Calculated properties

Formula, Space group, Case, Theory, Remark, Indium-115 quadrupole coupling constant eQV_zz/h [MHz], Voronoi atomic spin population ρ [electrons]
bixbyite indium oxide, Ia-3, "Be substituting for In, charge +1, spin 1, on the In site with 6 O at a mean 2.19 Å, about C1 symmetry, nucleus: In with 6 O at 2.11 to 2.25 Å, 2.25 Å from the atom with the most spin", PBEsol on HSE06 geometries, "a lower, rearranged state exists", 132, -0.004